At the transition-state theory on HSE06-D3(BJ)//r2SCAN+rVV10 level, the reaction Si-H* + Zr(NMe2)4 → Si-Zr(NMe2)3* + HNMe2 (ligand exchange on a hydrogen-ended surface) on Si(100)-(2×1) with H-Si-Si-H surface dimers (periodic surface cell, 1.18 nm²) (remark: not checked against measurements) shows a log10[k(100 °C)/s⁻¹], starting from the adsorbed state of 6.0, a log10[k(200 °C)/s⁻¹], starting from the adsorbed state of 7.3, a log10[k(300 °C)/s⁻¹], starting from the adsorbed state of 8.2 and a log10[k(400 °C)/s⁻¹], starting from the adsorbed state of 8.7.
According to transition-state theory on RPBE//r2SCAN+rVV10, the reaction H* + H* → H2(g) (recombinative desorption) at neighbouring atoms of two dimers in one row (Ge-H and Ge-H) on otherwise clean Ge(001)-2x1, the first atom's dimer partner being one Sb atom (periodic surface cell, 2.56 nm²) (remark: r2SCAN+rVV10 missed its lab check on barriers) has a common logarithm of the reaction rate constant over the barrier (s⁻¹) at T = 300 °C of 1.7, a common logarithm of the reaction rate constant over the barrier (s⁻¹) at T = 400 °C of 3.5 and a common logarithm of the reaction rate constant over the barrier (s⁻¹) at T = 500 °C of 4.7.
According to r2SCAN-D4//ωB97X-D3(BJ), the gas-phase dissociative ionization e⁻ + HfCl2(OEt) → HfCl2⁺ + OEt + 2 e⁻ (remark: not checked against measurements; a structure keeps a stray imaginary mode) has a thermodynamic threshold (T = 0 K) of 12.65 eV.
At the r2SCAN+rVV10 level, a neutral Ga atom on Al's site in Al-adatom (2 × 2) structure of the clean AlN(0001) surface (slab area 1.00 nm² per cell) shows a change in the cell's outward dipole (with Ga in an adatom's place, from the slab with Ga in the fifth atomic layer) of -0.08 e Å, a change in the cell's outward dipole (with Ga in the top atomic layer (a site that bears an adatom), from the slab with Ga in the fifth atomic layer) of 0.01 e Å, a change in the cell's outward dipole (with Ga in the top atomic layer (a threefold site), from the slab with Ga in the fifth atomic layer) of 0.01 e Å and a change in the cell's outward dipole (with Ga in the third atomic layer, from the slab with Ga in the fifth atomic layer) of 0.01 e Å.
According to ωB97M-V/SMD//B3LYP-D4 with 12 explicit outer waters and a learned potential's vibrations, the aqueous conversion of [Zn(C4H5NO4)(H2O)3] (octahedral, singlet, ligand bound by 1 amine N and 2 carboxyl O) to [Zn(C4H5NO4)(H2O)4] (octahedral, singlet, ligand bound by 1 amine N and 1 carboxyl O) (balanced by liquid water; ligand, in any protonation state: L-aspartate) (remark: not checked against measurements; unsure by about 10 kJ/mol) has a standard-state Gibbs free energy change (25 °C) of 7.0 kJ mol⁻¹.
At the r2SCAN+rVV10//rev-vdW-DF2 level, the reaction Mo((CH3)3CN)2(N(CH3)2)2* → Mo((CH3)3CN)2(N(CH3)2)* + N(CH3)2* on Mo(110) precovered with 9.1 H per nm² (cell cross-section 1.75 nm^2) (remark: the same calculation in rev-vdW-DF2 missed its lab check on clean surfaces' barriers) shows an activation energy from the adsorbed reactant of 0.72 eV, a transition-state energy relative to the gas-phase reactant of -4.08 eV and a change in transition-state energy from the clean surface, with both energies relative to the gas of 0.46 eV.
At the transition-state theory on r2SCAN+rVV10 level, the reaction HfCl4 → HfCl3* + Cl* at a full inhibitor layer of acetic acid (bound by AcOH → C2H3O2* + ½ H2; 6.8 per nm²) on pristine Co(0001) (at a gas pressure of 10 Pa, in a 1.47 nm² simulation cell) (remark: not checked against measurements; from a constrained structure, not a true saddle; the inhibitors move aside, over an unknown barrier; the top may be a constrained point on the way into the layer; with estimated vibrations) shows a log10(ν / s⁻¹) of the reaction out of the adsorbed state at 250 °C of 12.1 and a log10 k_fwd (k_fwd in s⁻¹, adsorbed reactant) at 250 °C of 7.3.
According to HSE06-D3//r2SCAN+rVV10, CF3COOH(ads) on Si0.5Ge0.5(100)-(2×1)-H, with two H per dimer, one on each atom (coverage 0.82 per nm², reacted: C2H2O2F3 (with H from the surface, on Si)) (remark: not checked against measurements; one random arrangement of the alloy; other products may be lower) has an energy of reactive adsorption from the gas phase, negative for exothermic adsorption of -1.54 eV.
At the HSE06 level, HfO2 with the monoclinic P21/c structure and 6.25% cationic substitution by Sn (zero external stress, random alloy modelled by one Hf30Sn2O64 SQS) shows an average clamped static dielectric constant of 17.1, a lowest principal static dielectric constant at constant strain of 14.3, an intermediate principal value of the clamped static dielectric tensor of 17.6 and a largest principal low-frequency dielectric constant, clamped (fixed strain) of 19.4.
At the r2SCAN level, the O atom (of those within 4 Å) whose 1s level changes most at an O vacancy holding one H (charge -1; with two electrons trapped on metals) in InGaZnO4 (amorphous, low density, 5.53 g/cm³) (remark: such values missed their lab check; a learned potential made the glass; some sites may ionize in a larger cell; some sites aren't minima in HSE06; some sites include a lasting rearrangement of the glass; most sites are probably less stable than at charge +1) shows a size of the quadrupole coupling C_Q of ¹⁷O (mean over the 3 sites where it's bonded to 1 In, 1 Ga and 2 Zn) of 2.62 MHz.
According to HISS, a La-for-Hf substitution in monoclinic HfO2 [No. 14] (overall spin moment 2 μB when the defect charge is +1, 1 μB when it is 0) (remark: the same atoms are lower as another defect; such values missed their lab check) has a ħω_eff, charge state q = +1, along the +1/0 configuration coordinate of 32 meV, a ΔE_rel at q = 0, initial geometry q = +1 of 1.46 eV, a Huang–Rhys factor in charge state 0, starting from the geometry of charge state +1 of 39, a ħω_eff, charge state q = 0, along the +1/0 configuration coordinate of 33 meV and an emission bandwidth at 0 K for electron capture by a center of charge +1 of 0.60 eV.
According to r2SCAN-D4//PBE0-D3(BJ), the gas-phase reaction Pd(tfac)2 → Pd(tfac) + tfac (tfac: trifluoroacetylacetonato) (remark: not checked against measurements) has a DH_298 (bond dissociation enthalpy) of 370.6 kJ mol⁻¹.
At the r2SCAN-D4/SMD//B3LYP-D4 level, H2SO4-assisted hydrolysis of the Si–O bond in the SiO2 cluster model SiF3-OSiH3 in aqueous solution (associative route in 1 M pre-associated etchant with 3 extra explicit solvent waters) (remark: this method missed its lab check; in ωB97M-V/SMD it lies below a neighboring minimum, so is no barrier from that side) shows a G_rel of the 2nd TS (H transfer, 25 °C, reference: reactants at infinite separation) of 25.5 kJ mol⁻¹.
According to transition-state theory with Eckart tunneling on PBE0-D3(BJ)//ωB97X-D3(BJ), the gas-phase reaction RuO4 + Si(CH3)(OSiH3)3 → RuO3(OSi(OSiH3)3)(CH3) (second reactant: a molecular model of a methyl; surface modeled: a low-k organosilicate) (remark: not checked against measurements; spin-contaminated) has a log10(k_∞/cm³ molecule⁻¹ s⁻¹) at 100 °C of -47.5, a log10(k_∞/cm³ molecule⁻¹ s⁻¹) at 200 °C of -40.6, a log10(k_∞/cm³ molecule⁻¹ s⁻¹) at 300 °C of -36.1 and a log10(k_∞/cm³ molecule⁻¹ s⁻¹) at 400 °C of -32.8.
According to optB88-vdW//rev-vdW-DF2, the reaction CNH2(a) → CNH(a) + H(a) on RhSi(011) in the MnP structure with Si termination (axes b < a < c) (remark: not checked against measurements) has a ΔE_r (each adsorbed species calculated separately) of -0.11 eV.
At the LDA level, polar orthorhombic (Pca21) Hf0.5Zr0.5O2 with Al on 12.5% of the cation sites and F on 6.25% of the anion sites (zero stress, single Hf14Zr14Al4O60F4 SQS, single domain, axis 1 ∥ long axis, axis 3 ∥ P (fluorite reference)) (remark: not checked against measurements; a more distorted form of the stress-free polar phase is lower; uncertain, as one strain is very soft) shows a d33 of -2.5 pm/V, a d31 of -4.2 pm/V, a d32 of -1.9 pm/V, a d15 of -6.6 pm/V and a d24 of 8.5 pm/V.
At the LAK on r2SCAN geometries level, an O atom (bonded to 1 In and 3 Zn; 2.83 Å from the defect) at interstitial H (charge -1; as H on metal; nearest metals In at 1.8 Å, Zn at 2.1 Å, In at 2.6 Å, Zn at 2.8 Å and In at 3.0 Å) in amorphous indium gallium zinc oxide with an atomic ratio of In:Ga:Zn = 4:1:1 (remark: such values missed their lab check; a learned potential made the glass; usually not the lowest form at this charge) shows a C_Q (e²qQ/h) of ¹⁷O of -1.58 MHz.
According to ωB97M-V//ωB97X-D3(BJ), the dissociation of gaseous Si2H4 into two SiH2 fragments (parent molecule: disilene) (remark: not checked against measurements) has a dissociation energy at 0 K of 2.33 eV.
According to HSE06 on r2SCAN geometries, an In atom (bonded to 6 O at 2.05 to 2.27 Å) in amorphous indium gallium zinc oxide with an atomic ratio of In:Ga:Zn = 2:3:1 (quenched structure 2, no defects) (remark: such values missed their lab check, which had only other elements; a learned potential made the glass) has a QCC C_Q for In-115 of 230 MHz.
At the ωB97M-V/SMD//B3LYP-D4 level, Si nitride Si-N scission by H3PO4 (Si(NH2)F2-NH2 cluster, aqueous phase) (extra explicit waters: 3, etchant: 1 M, mechanism: associative) (remark: this method missed its lab check) shows a ΔE_el(separated reactants → reactant complex) of -41.9 kJ mol⁻¹, an electronic energy ΔE of transition state 1 (hydrogen transfer and Si–O bond formation) referenced to the free reactants of -23.6 kJ mol⁻¹, an E_el(INT1, adduct) − E_el(separated reactants) of -48.6 kJ mol⁻¹, an electronic energy ΔE of the second TS (transfer of H) measured from the separated reactants of -45.0 kJ mol⁻¹, an E_elec rel. to isolated reactants (2nd intermediate, adduct) of -111.8 kJ mol⁻¹ and an IM3 adduct electronic energy (vs. free reactants) of -109.4 kJ mol⁻¹.
At the B2GP-PLYP-D3(BJ)//ωB97X-D3(BJ) level, gaseous Me2S2 (name: dimethyl disulfide) shows a first vertical ionization energy of 8.84 eV, an adiabatic ionisation potential (AIP) of 7.92 eV and an AEA of 0.12 eV.
According to r2SCAN+rVV10//rev-vdW-DF2, a TiSi(100) slab [No. 62] (outer planes as cut: Ti/Ti/Si/Si at depths of 0.0/1.0/1.8/2.4 Å, axes: 6.5 × 3.6 × 5.0 Å) (remark: not checked against measurements) has a work function Φ of 3.76 eV.
At the r2SCAN ΔSCF level, an O atom (neighbours Ga at 1.85 Å (which has 4 O), Zn at 1.91 Å (4 O), Zn at 2.05 Å (5 O), Zn at 2.08 Å (5 O)) in amorphous In-Ga-Zn oxide (In:Ga:Zn = 2:1:2) (defect-free, quenched sample 3) (remark: not checked against measurements; a learned potential made the glass) shows an oxygen 1s core-level binding energy minus its mean value in the film without defects of 0.26 eV.
At the r2SCAN+rVV10 level, a (001)-oriented SrRuO3/P4mm-PbTiO3/SrRuO3 heterostructure with RuO2-terminated electrodes under short-circuit boundary conditions (17 cation planes thick, ending in PbO, cubic perovskite SrRuO3 strained to fit the film, abrupt single-domain model, with Ba in place of all the outermost cations at its top interface, polarized away from the top interface) (remark: not checked against measurements; sensitive to spin; a band edge is near the Fermi level in r2SCAN+rVV10, so carriers may spill into the film) shows an electric displacement D at the film center of 56.9 μC cm⁻².
According to PBE0-D3(BJ)/SMD//B3LYP-D4 with no outer waters, the aqueous conversion of [Nb(C6H6O7)(OH)3] (distorted octahedral, singlet, ligand bound by 1 alcohol O and 2 carboxyl O, protonated at carboxyl O ×2) to [NbO(C6H6O7)(OH)(H2O)2] (octahedral, singlet, ligand bound by 1 alcohol O and 1 carboxyl O, protonated at carboxyl O ×2) (balanced by liquid water; ligand, in any protonation state: citrate) (remark: not checked against measurements) has a standard-state Gibbs free energy change (25 °C) of 19.3 kJ mol⁻¹.
At the LDA level, polar orthorhombic (Pca21) Hf0.5Zr0.5O2 with Te on 3.12% of the cation sites (zero external stress, random alloy modelled by one Zr16Hf15TeO64 SQS) (remark: not checked against measurements) shows a mean optical dielectric constant of 5.43.
According to r2SCAN+rVV10, CaTiO3 perovskite (film orientation (110), biaxial strain -2%, space group Pnma (No. 62)) (remark: not checked against measurements) has an elastic strain energy relative to the stress-free state of 32.4 meV per formula unit and a mean in-plane stress σ_∥ (tension positive) of -6.1 GPa.
At the r2SCAN+rVV10//rev-vdW-DF2 level, the dissociation step AlH(N(CH3)3)(ad) → AlH(ad) + N(CH3)3(ad) on the Ru(0001) slab (remark: the same calculation in rev-vdW-DF2 missed its lab check) shows an activation energy from the adsorbed reactant of 1.41 eV.
According to PBEsol, the band of the Al-N stretch of NH2 bonded to Al and Hf (mixed with the motion of the slab's own bonds; one mode per cell) at the reacting site after the step N-H* + Hf(NMe2)4 → N-Hf(NMe2)3* + HNMe2 on AlN(10-10), with one NH2 on each top Al and one H on each top N (0.9 nm² cell) (remark: not checked against measurements; the product may have lower forms) has an IR intensity per cell with the field normal to the surface of 19 km/mol.
At the HISS level, a Sb-for-Al substitution in α-Al2O3 (overall spin moment 0 μB when the defect charge is +2, 1 μB when it is +1) (remark: one charge is never the lowest (negative U); such values missed their lab check) shows an emission bandwidth at 0 K for electron capture by a center of charge +2 of 0.86 eV and a FWHM at 0 K of the luminescence from hole capture by a centre of charge +1 of 0.81 eV.
According to HISS + one-dimensional multiphonon theory with HSE06 coupling, Cr on Si's site in alpha-quartz SiO2 [P3221] (net spin 3 μB at charge -1 and 4 μB at charge -2, in a metastable form at charge -2) (remark: other routes probably dominate; the repulsion is overstated; such values missed their lab check badly, and real capture can be far faster) has a direct non-radiative multiphonon capture cross-section for electrons at 300 K, defect initially in charge state -1 of 7.6e-24 cm².
At the r2SCAN+rVV10//rev-vdW-DF2 level, the sublimation 1/2 W2Br8S2(s) → WBr4S(g) (molecular crystal, space group P21/c, 2 formula units per primitive cell) (remark: the same calculation in rev-vdW-DF2 missed its lab check on differences between like compounds) shows a ΔE_sub (static, no vibrations) of 99.7 kJ mol⁻¹ and a ΔH_sub(298 K) of 94.7 kJ mol⁻¹.